Simulation summary

At the Tersoff (force field) level, C3Si (P-4m2, #115) (biaxially strained by +2% in the (001) plane, cell otherwise fixed) shows a strain energy per atom of 77.69 meV per atom and an avg. in-plane stress (+ = tension) of 45.15 GPa.
According to GGA-PBEsol, Ag2CuSn (P3m1, #156) (under an applied pressure of 10 GPa) has an avg. Fermi velocity vF of 9.513 10⁵ m/s.